Simulation summary

Task: estimate the DFT (LDA) result for the (010) surface of Ag3Zn3Ga2 [C2/m] (5.1 Å film).
Answer: work function 4.02 eV

Task: estimate the DFT (PBEsol) result for the (100) surface plane of La2Sc2Ge2N [I4/mmm] (4.4 Å thick layer).
Answer: work function 2.61 eV

Q: What does DFT (r2SCAN) give for the (11-20) surface plane of Ti3VC2Sb2 [P3m1] (6.4 Å thick layer)?
A: The work function is 4.07 eV.

Q: What does r2SCAN+D3(BJ)-ATM give for the (001) surface of ScPdIn2 [Cmcm] (10.9 Å film) (remark: doubtful: the differences between the cells may be largely numerical noise or rounding)?
A: The work function is 4.03 eV.